When the Σ21 (4-21)[11-2] symmetric tilt grain boundary in rock-salt MgO is calculated with DFT-r2SCAN, the r_min(Mg–Mg) is 2.71 angstrom, the minimum Mg-O distance is 1.84 angstrom and the r_min(O–O) is 2.79 angstrom.